TiNbC2 in R-3m, (10-14) face / r²SCAN / surface energy: 1.61 J/m²
Li5Nd4LuSe2S8 in R-3m, (0001) face / r²SCAN / surface energy: 0.32 J/m²
ZrPdP in Pnma, (100) surface / r²SCAN / surface energy: 1.77 J/m²
Nb4AuCd in Cmmm, (0 1 0) face / r²SCAN / surface energy: 1.62 J/m²
Os2Al3 in I4/mmm, (001) surface / r²SCAN / surface energy: 1.53 J/m²
HfCu2Si2 in I4/mmm, (1 0 3) face / r²SCAN / surface energy: 1.27 J/m²
ScMgTl in Cmmm, (1 1 1) face / r²SCAN / surface energy: 1.02 J/m²
LaAgSn in P6_3mc, (10-13) face / r²SCAN / surface energy: 1.04 J/m²
orthorhombic molybdenum monoboride, (1 5 0) face / r²SCAN / surface energy: 3.03 J/m²
YHBr in R-3m, (0001) face / r²SCAN+rVV10 / surface energy: 0.12 J/m²
Nb2OsIrSn2 in R3m, (0001) face / r²SCAN / surface energy: 1.80 J/m²
Be2TiO4 in R-3, (3-1-21) face / r²SCAN / surface energy: 1.22 J/m²
YPd2Sb in Fm-3m, (1 1 1) face / r²SCAN+rVV10 / surface energy: 1.30 J/m²
B2 YMg, (1 0 0) face / r²SCAN / surface energy: 1.03 J/m²
Hf8Rh5B6 in Pm-3m, (1 0 0) face / r²SCAN / surface energy: 1.62 J/m²
beta-brass (CuZn) in Pm-3m, (210) surface / r²SCAN / surface energy: 1.55 J/m²
ZrMoSi in Pnma, (1 0 1) face / r²SCAN / surface energy: 2.35 J/m²
Ti3ZnSb2 in P-4m2, (1 1 1) face / r²SCAN (remark: perhaps lowered by a distortion) / surface energy: 0.91 J/m²
PaNiOs in Imma, (1 1 0) face, non-spin-polarized / r²SCAN / surface energy: 2.04 J/m²
NbRhIr2 in P4/mmm, (1 0 1) face / r²SCAN / surface energy: 3.11 J/m²
NbTc2Sb in Fm-3m, (111) surface / r²SCAN+rVV10 / surface energy: 2.70 J/m²
Zr4Re5Tc3 in P-6m2, (0001) face / r²SCAN / surface energy: 2.96 J/m²
B2 LaZn, (1 1 0) face / r²SCAN / surface energy: 0.83 J/m²
YHg in Pm-3m, (2 1 0) face / r²SCAN / surface energy: 1.19 J/m²
D022 VPd3 in I4/mmm, (0 0 1) face / r²SCAN / surface energy: 1.97 J/m²
YAu2Si2 in I4/mmm, (0 0 1) face / r²SCAN / surface energy: 1.03 J/m²
Mn2Fe2N in P4/mmm, (102) surface / r²SCAN / surface energy: 1.93 J/m²
MgAl2Ge2 in P-3m1, (0001) face / r²SCAN / surface energy: 0.64 J/m²
Ti6AgAu in Pm-3, (1 1 0) face / r²SCAN / surface energy: 2.29 J/m²
HfTc2Sb in Fm-3m, (3 1 1) face / r²SCAN+rVV10 / surface energy: 2.23 J/m²
ScMgIn in Cmmm, (1 5 1) face / r²SCAN / surface energy: 1.08 J/m²
UNiOs in Imma, (1 0 1) face / r²SCAN / surface energy: 2.18 J/m²